## ordered In0.5Al0.5P (P-4m2), strontium incorporated on the aluminum sublattice (Sr_Al)
DFT (r2SCAN) results
QTAIM charge of the Sr atom with the defect in the 0 charge state: 1.42 e
QTAIM charge of the Sr atom with the defect in the -1 charge state: 1.42 e